1. wurtzite GaN [P63mc], Sb on Ga's site, charge +1, 1 unpaired electron, no free-carrier scattering, 1e20 defects/cm³: PBEsol (partly with r²SCAN force constants) + T-matrix and Boltzmann transport (remark: the same calculation in r2SCAN missed its lab check on dopants that give free carriers; the defect's scattering is probably a little low; leaves out scattering by the defect's spin or reorientation) average phonon-defect scattering rate at 1 THz due to force-constant changes only 0.87 ns⁻¹, average phonon-defect scattering rate at 1.5 THz due to force-constant changes only 6.4 ns⁻¹, average phonon-defect scattering rate at 2 THz due to force-constant changes only 39 ns⁻¹, average phonon-defect scattering rate at 3 THz due to force-constant changes only 170 ns⁻¹, average phonon-defect scattering rate at 4 THz due to force-constant changes only 67 ns⁻¹, average phonon-defect scattering rate at 6 THz due to force-constant changes only 36 ns⁻¹
2. zinc-blende InP [F-43m], interstitial Ni, charge +1, 1 unpaired electron, no free-carrier scattering, 1e20 defects/cm³: PBEsol (partly with r²SCAN force constants) + T-matrix and Boltzmann transport (remark: the same calculation in r2SCAN missed its lab check on dopants that give free carriers; the defect's scattering is probably a little low; leaves out scattering by the defect's spin or reorientation; from a small supercell, whose images affect the defect strongly; sensitive to a small gap between the defect's levels) average phonon-defect scattering rate at 0.5 THz due to force-constant changes only 0.033 ns⁻¹, average phonon-defect scattering rate at 1 THz due to force-constant changes only 1.4 ns⁻¹, average phonon-defect scattering rate at 1.5 THz due to force-constant changes only 48 ns⁻¹, average phonon-defect scattering rate at 2 THz due to force-constant changes only 56 ns⁻¹, average phonon-defect scattering rate at 3 THz due to force-constant changes only 25 ns⁻¹
3. ZnInGaO4 [R3m], W on Zn's site, ordered model, charge +4, no free-carrier scattering, 1e20 defects/cm³: r²SCAN + T-matrix and Boltzmann transport (remark: this method missed its lab check on dopants that give free carriers; the defect's scattering is probably a little low; the real, disordered material conducts heat much less well) average phonon-defect scattering rate at 0.5 THz due to force-constant changes only 0.073 ns⁻¹, average phonon-defect scattering rate at 1 THz due to force-constant changes only 1.6 ns⁻¹
4. 4H-SiC, W substituting for C (WC), 4H crystal, +2 charged defects at 1E20 cm^-3, W relaxes away from the C h-site, interstitial-like with an adjacent vacancy, no scattering by free electrons or holes: HSE06 (partly with r²SCAN force constants) + T-matrix and Boltzmann transport (remark: the same calculation in r2SCAN missed its lab check on dopants that give free carriers; the defect's scattering is probably a little low; from a small supercell, whose images affect the defect strongly) average phonon-defect scattering rate at 2 THz due to force-constant changes only 0.85 ns⁻¹, average phonon-defect scattering rate at 3 THz due to force-constant changes only 6.2 ns⁻¹, average phonon-defect scattering rate at 4 THz due to force-constant changes only 66 ns⁻¹, average phonon-defect scattering rate at 6 THz due to force-constant changes only 89 ns⁻¹, average phonon-defect scattering rate at 8 THz due to force-constant changes only 190 ns⁻¹, average phonon-defect scattering rate at 12 THz due to force-constant changes only 190 ns⁻¹
5. zinc-blende BN, Fe interstitial (Fe$_\text{i}$), charge state -1, 1 unpaired electron, free-carrier scattering neglected, defect concentration 1 × 10²⁰ cm⁻³: HSE06 (partly with r²SCAN force constants) + T-matrix and Boltzmann transport (remark: the same calculation in r2SCAN missed its lab check on dopants that give free carriers; the defect's scattering is probably a little low; leaves out scattering by the defect's spin or reorientation; from a small supercell, whose images affect the defect strongly) average phonon-defect scattering rate at 3 THz due to force-constant changes only 0.70 ns⁻¹, average phonon-defect scattering rate at 4 THz due to force-constant changes only 2.7 ns⁻¹, average phonon-defect scattering rate at 6 THz due to force-constant changes only 58 ns⁻¹, average phonon-defect scattering rate at 8 THz due to force-constant changes only 110 ns⁻¹, average phonon-defect scattering rate at 12 THz due to force-constant changes only 210 ns⁻¹, average phonon-defect scattering rate at 16 THz due to force-constant changes only 210 ns⁻¹
6. wurtzite ZnO [P63mc], Pd on Zn's site, charge +1, 3 unpaired electrons, no free-carrier scattering, 1e20 defects/cm³: PBEsol (partly with r²SCAN force constants) + T-matrix and Boltzmann transport (remark: the same calculation in r2SCAN missed its lab check on dopants that give free carriers; the defect's scattering is probably a little low; leaves out scattering by the defect's spin or reorientation; the longest shear waves are probably too slow) average phonon-defect scattering rate at 0.5 THz due to force-constant changes only 0.032 ns⁻¹, average phonon-defect scattering rate at 1 THz due to force-constant changes only 0.51 ns⁻¹
7. diamond (C), W on a lattice site (WC), charge state +2, off-center W, free-carrier scattering neglected, defect concentration 1×10²⁰ cm⁻³: PBEsol (partly with r²SCAN force constants) + T-matrix and Boltzmann transport (remark: the same calculation in r2SCAN missed its lab check on dopants that give free carriers; from a small supercell, whose images affect the defect strongly) average phonon-defect scattering rate at 4 THz due to force-constant changes only 0.45 ns⁻¹, average phonon-defect scattering rate at 6 THz due to force-constant changes only 2.3 ns⁻¹, average phonon-defect scattering rate at 8 THz due to force-constant changes only 7.8 ns⁻¹, average phonon-defect scattering rate at 12 THz due to force-constant changes only 60 ns⁻¹, average phonon-defect scattering rate at 16 THz due to force-constant changes only 200 ns⁻¹, average phonon-defect scattering rate at 24 THz due to force-constant changes only 160 ns⁻¹
8. magnesium oxide (MgO), Sb substituting for Mg (SbMg), defects of charge -1 at 1 × 10²⁰ cm⁻³, no scattering by free electrons or holes: PBEsol (partly with r²SCAN force constants) + T-matrix and Boltzmann transport (remark: the same calculation in r2SCAN missed its lab check on dopants that give free carriers; the defect's scattering is probably a little low) average phonon-defect scattering rate at 2 THz due to force-constant changes only 190 ns⁻¹, average phonon-defect scattering rate at 3 THz due to force-constant changes only 560 ns⁻¹, average phonon-defect scattering rate at 4 THz due to force-constant changes only 520 ns⁻¹, average phonon-defect scattering rate at 6 THz due to force-constant changes only 310 ns⁻¹, average phonon-defect scattering rate at 8 THz due to force-constant changes only 230 ns⁻¹, average phonon-defect scattering rate at 12 THz due to force-constant changes only 280 ns⁻¹
9. monoclinic HfO$_{2}$ [#14], As interstitial (As$_\text{i}$), defects of charge +3 at 1 × 10²⁰ cm⁻³, no scattering by free electrons or holes: PBEsol (partly with r²SCAN force constants) + T-matrix and Boltzmann transport (remark: the same calculation in r2SCAN missed its lab check on dopants that give free carriers; the defect's scattering is probably a little low; the host's anharmonic force constants fit less well than usual) average phonon-defect scattering rate at 1.5 THz due to force-constant changes only 8.1 ns⁻¹, average phonon-defect scattering rate at 2 THz due to force-constant changes only 34 ns⁻¹, average phonon-defect scattering rate at 3 THz due to force-constant changes only 120 ns⁻¹, average phonon-defect scattering rate at 4 THz due to force-constant changes only 150 ns⁻¹, average phonon-defect scattering rate at 6 THz due to force-constant changes only 160 ns⁻¹, average phonon-defect scattering rate at 8 THz due to force-constant changes only 190 ns⁻¹
10. alpha-Al$_{2}$O$_{3}$ [#167], Cu interstitial (Cu$_\text{i}$), charge state +2, 1 unpaired electron, free-carrier scattering neglected, defect concentration 1 × 10²⁰ cm⁻³: r²SCAN + T-matrix and Boltzmann transport (remark: this method missed its lab check on dopants that give free carriers; the defect's scattering is probably a little low; leaves out scattering by the defect's spin or reorientation) average phonon-defect scattering rate at 2 THz due to force-constant changes only 35 ns⁻¹, average phonon-defect scattering rate at 3 THz due to force-constant changes only 340 ns⁻¹, average phonon-defect scattering rate at 4 THz due to force-constant changes only 190 ns⁻¹, average phonon-defect scattering rate at 6 THz due to force-constant changes only 150 ns⁻¹, average phonon-defect scattering rate at 8 THz due to force-constant changes only 200 ns⁻¹, average phonon-defect scattering rate at 12 THz due to force-constant changes only 190 ns⁻¹
11. c-BP, Al interstitial (Al$_\text{i}$), charge state +2, 1 unpaired electron, free-carrier scattering neglected, defect concentration 1 × 10²⁰ cm⁻³: PBEsol (partly with r²SCAN force constants) + T-matrix and Boltzmann transport (remark: the same calculation in r2SCAN missed its lab check on dopants that give free carriers; leaves out scattering by the defect's spin or reorientation; from a small supercell, whose images affect the defect strongly; sensitive to a small gap between the defect's levels) average phonon-defect scattering rate at 1.5 THz due to force-constant changes only 0.030 ns⁻¹, average phonon-defect scattering rate at 2 THz due to force-constant changes only 0.10 ns⁻¹, average phonon-defect scattering rate at 3 THz due to force-constant changes only 0.60 ns⁻¹, average phonon-defect scattering rate at 4 THz due to force-constant changes only 2.4 ns⁻¹, average phonon-defect scattering rate at 6 THz due to force-constant changes only 25 ns⁻¹, average phonon-defect scattering rate at 8 THz due to force-constant changes only 87 ns⁻¹
12. monoclinic ZrO$_{2}$, H substituting for O (HO), 1×10²⁰ defects per cm³ on 3-coordinated O sites, each of charge +1, excluding phonon scattering by free carriers: HSE06 (partly with r²SCAN force constants) + T-matrix and Boltzmann transport (remark: the same calculation in r2SCAN missed its lab check on dopants that give free carriers; the defect's scattering is probably a little low; the host's anharmonic force constants fit less well than usual) average phonon-defect scattering rate at 1.5 THz due to force-constant changes only 0.57 ns⁻¹, average phonon-defect scattering rate at 2 THz due to force-constant changes only 1.9 ns⁻¹, average phonon-defect scattering rate at 3 THz due to force-constant changes only 14 ns⁻¹, average phonon-defect scattering rate at 4 THz due to force-constant changes only 40 ns⁻¹, average phonon-defect scattering rate at 6 THz due to force-constant changes only 68 ns⁻¹